{"compound": "SrZnC2N4", "space_group": "P21/m, #11", "system": "S on the N site (site 2 of 3), 1 of 16 replaced", "method": "HSE", "calculated widest band gap in the vicinity of the Fermi level [eV]": 1.935, "calculated occupied-unoccupied gap [eV]": 1.935, "total magnetization of the cell [Bohr magnetons]": 1, "maximum local spin moment [Bohr magnetons]": 0.178}